Simulation summary

ordered In0.875Ga0.125N in P3m1, point defect V_In⁰ (site 5 of 7), supercell size: 48 atoms, reference: pure elements | PET-OMat-S (machine-learned potential) | defect formation energy 5.87 eV
ordered In0.4Al0.6Sb in Imm2 | GGA-PBEsol | mean electron mass 0.04 electron masses
bcc Au | r²SCAN | density of states within about 0.4 eV of the Fermi level 0.293 states/eV per atom
GaAl2P2As(010) surface in Imm2, 5.9 Å thick layer | r²SCAN | ionization potential 5.68 eV
Ba4Pd8PN3Sb4 in I4mm | PET-OMat-S (machine-learned potential) (remark: doubtful: the cell and its end members may not have kept one structure) | energy of mixing from BaPd2PSb and BaPd2NSb in the P4mm structure 15.94 meV/atom
WTi3Si3Ge in Pm | GGA-PBEsol | density of states within about 0.4 eV of the Fermi level 0.586 states/eV per atom
MoCrO4(100) surface in Cmmm, 13.0 Å thick layer | GGA-PBE (remark: not the ground state) | net moment 0.46 μB per atom
Cu(110) surface in Fm-3m, 8.7 Å thick layer | LDA | work function 4.71 eV [experiment: work function = 4.7 eV (fcc, (110) face)]
ordered Al0.5Ga0.5N(11-20) surface in P3m1, 6.3 Å thick layer | HSE06@PBE | electron affinity 3.33 eV
ScAl3O6 in R3 | GGA-PBEsol | energy of formation -3.19 eV per atom
Zn7Hg2S3Te6 in Cm | rSCAN | calculated band gap 0.35 eV
InAlAsP in Pmn2_1 | PET-MAD-S 1.6+D3(BJ) (machine-learned potential) | volume 23.8 Å³ per atom
alpha-Li3N | GGA-PBEsol (remark: doubtful) | mean electronic relative permittivity 6.005 | long-wavelength refractive index (mean over directions) 2.450 [experiment: refractive index = 2.12 (at 589 nm)]
PdAuSn8, thin (010)-oriented layer, about 12 Å thick, orientation given in the ordered crystal's axes, with germanium in place of the outermost tin | r²SCAN | work function 4.51 eV
Hf3Ge2 in P4/mbm, point defect Sn_Ge, 1-in-12 replacement | LAK (remark: doubtful: it includes the strain energy of another functional's geometry) | substitution energy 1.44 eV
rock-salt ZrN in Fm-3m, Nb substituting for Zr, 6.25% Nb | GGA-PBE | lattice constant a 4.585 Å | mean distance from the doped site to its 6 nearest neighbours 2.299 Å | change in volume per atom -0.731 %
AuCuSn2 in P-3m1 | GGA-PBEsol | energy of formation -0.16 eV per atom
Al3AsP2 in P3m1, point defect Al_P⁰ (site 2 of 2), supercell size: 24 atoms, reference: pure elements | PET-OMat-S (machine-learned potential) | defect formation energy 3.83 eV
HfZrTiN3 in Imm2 | GGA-PBEsol | volume 10.9 Å³ per atom
ZrTiO4 in Pmn21, (100) surface, 5.8 Å film | HSE | electron affinity 2.83 eV
CdHgPI in Pmm2 | r²SCAN | calculated widest gap near the Fermi level 1.332 eV | calculated gap between filled and empty levels 1.332 eV
AlInGa4N6 in Cmm2 | GGA-PBEsol | mean electron mass 0.12 electron masses
Ta2NbW3C5 in P1 | GGA-PBEsol | mean distance from Ta to its 5 nearest neighbours 2.180 Å
LiIr3 in Imm2 | PBE+SOC | density of states within about 0.4 eV of the Fermi level 0.708 states/eV per atom
Cd2HgSeTe2 in P3m1, (11-20) surface, 9.0 Å film | GGA-PBE | calculated band gap 1.08 eV
CdCuS2 in P3m1, (11-20) surface, 3.8 Å film | GGA-PBE (remark: doubtful: it includes the strain energy of another functional's geometry) | surface energy 0.28 J/m²
In2Sc3GaN6 in Cm | GGA-PBEsol (remark: doubtful) | hole mass (harmonic mean over directions) 2.232 m_e
chalcopyrite MgSiN2(110) surface, 14.7 Å thick layer | GGA-PBEsol | electron affinity 2.60 eV
PdNiGeSi in Pmn21, (010) surface, 11.5 Å film | r²SCAN | surface energy 1.47 J/m²
Cd2PCl(11-20) surface in R3m, 4.3 Å thick layer | r²SCAN | electron affinity 3.59 eV
ordered In0.5Al0.5N(010) surface in Cm, 6.6 Å thick layer | GGA-PBEsol | calculated band gap 1.18 eV [experiment: In0.5Al0.5N (alloy, wurtzite, P63mc): optical gap = 2.56 eV (film, sputtered on sapphire, degenerate n-type 10^20-10^21 cm-3, Burstein-Moss shifted)]
SnMgTiTe4 in R3m | r²SCAN | density of states within about 0.2 eV of the Fermi level 0.448 states/eV per atom | spin polarisation near the Fermi level 61.33 % | largest spin moment on one atom 0.443 μB